Simulation summary

When N_O near the SiO2/Al0.25Ga0.75N polar-face interfaces (a-SiO2/Al0.25Ga0.75N(000-1) N-face, interface 2, 1.2 Å into the a-SiO2, site bonded to 2 Si) is calculated with HSE06 (remark: one site in one model; a metastable level; includes a wider rearrangement of the stack; not converged with the cell's size; this method missed its lab check; includes rebonding), the mass-weighted structural difference between the equilibrium geometries in charge states +1 and 0 is 11.5 amu^½ Å. When the product complex of the gas-phase ligand exchange Nb((CH3)3CN)(N(CH3)2)3 + AlH(CH3)2 → NbH((CH3)3CN)(N(CH3)2)2 + Al(N(CH3)2)(CH3)2 (spin multiplicity 1) is calculated with PW6B95-D3(BJ)//ωB97X-D3(BJ) (remark: not checked against measurements), the H(298 K) − ΣH(free reactants, 298 K) is -187.5 kJ mol⁻¹. We ran r²SCAN on the recoil ejection of HfF from the surface of initially bare amorphous HfO2, with O replaced by 2 F at 7.5 per nm² (outward-normal kick to the whole HfF group, 1 Hf-O and 5 Hf-F bonds to the surface, Hf 2.21 Å below the highest atom, 1.19 nm² cell, 0 K) (remark: a learned potential made the glass) and found that its average Bader charge on the bonded O neighbours prior to recoil is -1.28 e. We ran GGA-PBEsol on V segregant at the Σ11 (113)[1-10] STGB in fcc Rh (areal solute density 1/0.84 nm⁻²) (remark: only its sign in r2SCAN was checked against measurements) and found that its Rice-Wang strengthening energy per solute atom (positive = strengthening, negative = embrittling), solute left at its as-cleaved site is 0.20 eV. We ran HSE06 on substitutional Au on the Ti site in rhombohedral Pb2ZrTiO6 (R3m, no. 160) (chemical potentials referenced to the elemental phases) (remark: a hybrid suits this metal reservoir poorly; not checked against measurements) and found that its defect formation energy at mid-gap is 10.04 eV, its favored charge state for the Fermi level at the gap center is -3 e, its E_f(q = +1, EF = E_VBM) is 10.39 eV, its E_f(q = -1, EF = E_VBM) is 13.00 eV and its E_f(q = -3, EF = E_VBM) is 15.92 eV. When the reactant complex of the gas-phase protolysis Rh(EtCp)(CO)2 + HCOOH → Rh(HCOO)(CO)2 + EtCpH (singlet; EtCpH: 1-ethylcyclopentadiene) is calculated with ωB97X-D3(BJ), the molar entropy at 298 K and 1 bar referenced to the isolated reactants is -158.6 J/(mol K) and the total Hirshfeld charge of the reactant 1 fragment is 0.08 e. When the reaction Pt(CH2CHCH2)2* + H* → Pt(CH2CHCH2)* + CH3CHCH2* on Si-terminated PtSi(011) (axes b < a < c) precovered with 2.5 H per nm² (1.58 nm² cell) is calculated with harmonic transition-state theory on rev-vdW-DF2 (remark: this method missed its lab check on clean surfaces' barriers; the barrier may be too low, as DFT didn't follow the whole path; DFT didn't follow the whole path; may be too fast, as any rise to the separated fragments isn't counted), the 200 °C forward rate constant per site at unit coverages, log10(k/s⁻¹) is -4.9, the 300 °C forward rate constant per site at unit coverages, log10(k/s⁻¹) is -1.7 and the 400 °C forward rate constant per site at unit coverages, log10(k/s⁻¹) is 0.5. We ran optB88-vdW//rev-vdW-DF2 on the reaction Ru(dmbd)(CO)3* → Ru(dmbd)(CO)2* + CO* on Ru(10-15) precovered with 1.2 dmbd per nm² (1.69 nm² cell, dmbd: 2,3-dimethylbutadiene) (remark: the same calculation in rev-vdW-DF2 missed its lab check on clean surfaces' barriers; an adsorbed state may be short-lived; only an estimate, as no saddle converged) and found that its intrinsic activation energy of the surface step, from the adsorbed reactant is 0.21 eV.